Simulation summary

Crystal	Symmetry	Case	Method	Mean atomic volume [Å³ per atom]
CuBiO2	P4mm	-	SevenNet-l3i5 (machine-learned potential)	15
PdPtCoFe9	Pm	+0.8% [001] uniaxial strain	PET-OMat-S (machine-learned potential)	13